Within r2SCAN+U, Al2Mo3O12 [R-3c] is found to have a magnetic moment of 0.00 μ_B/atom.

Na2FeF4 [Cmmm] was studied in HSE06, where its theoretical minimum vertical gap between the valence and conduction bands equals 3.93 eV.

Within HSEsol, GaRbBr4 [Pnma] is found to have an average volume per atom of 36.0 Å³ per atom.

Within the RPA on formation and cohesion (on PBEsol's orbitals), half-Heusler SnAuY [F-43m] (remark: from white Sn) is found to have a ΔEf^RPA of -0.95 eV atom⁻¹.

Within r2SCAN, SrP2O4F4 [C2/c] is found to have a magnetic moment of 0.00 μ_B/atom.

ZrFeP [Pnma] was studied in PBE, where its bulk modulus B equals 201 GPa.

Within r2SCAN+U, Ni5Co3O10 [Cm] is found to have a heat of formation of -1.12 eV atom⁻¹.

Within r2SCAN, Mn3NaB2O9 [C2/m] (remark: the magnetic order is undecided) is found to have a largest atomic magnetic moment of 2.20 μB, a μ_0M_s of 0.64 T, an absolute value of the spin polarization at EF of 100 % and an energy change from FM to the most stable non-FM ordering of 0.0 meV per magnetic atom.